| compound | symmetry | expt. | functional | result |
|---|---|---|---|---|
| Rh2ZnCoBi8 | I4/mmm | - | HSE03 | volume per atom 25.0 A^3/atom |
| zircon-type lutetium phosphate | - | refractive index = 1.855 (at 589 nm, along c) | HSE06 hybrid DFT | onset of the high-absorption region (α ≥ 10/μm) 8.695 eV; reflectance (589 nm) 6.929 %; n(589 nm) 1.714; optical extinction coefficient at a wavelength of 589 nm 0.000; n(193 nm) 1.873; optical extinction coefficient at a wavelength of 193 nm 0.000 |